formula	space group	case	method	result
MgLu2TiO6	P21/c	neutral Li interstitial, 40-atom cell	DFT-r2SCAN	total spin magnetic moment of the cell 1 μ_B; largest single-site spin moment (m_max) 0.499 μ_B
HfTeH2	R3m	-	MS0	electron effective mass 0.28 m_e